Computed values

formula & symmetry & case & functional & result \\
\hline
Ti3Si & Pm-3n & - & r2SCAN & DOS within ~0.2 eV of EF 1.407 states/eV per atom \\
CrZr5 & Cmmm & - & AM05 & DOS within ~0.2 eV of EF 1.617 states/eV per atom; spin polarization near EF -22.98 %; largest atomic spin magnetic moment 1.927 μB \\
TaCuAl & P-62m & on the lattice of TaIrAl & r2SCAN+rVV10 & DOS within ~0.2 eV of EF 0.694 states/eV per atom \\
W3V2Zr2 & R-3m & - & HSE06 & DOS within ~0.2 eV of EF 0.758 states/eV per atom \\
W2B3 & Imm2 & - & revTPSS & DOS within ~0.2 eV of EF 0.265 states/eV per atom \\
Pt2S2SeTe & Pm & strained +0.75% in shear between [010] and [100] & LDA & DOS within ~0.2 eV of EF 0.249 states/eV per atom \\
ZnAgPdSc & F-43m & - & WC & DOS within ~0.2 eV of EF 0.525 states/eV per atom; ⟨vF⟩ 6.182 10⁵ m/s \\
Cu6WTi2 & P6/mmm & - & LDA (VWN) & DOS within ~0.2 eV of EF 0.386 states/eV per atom \\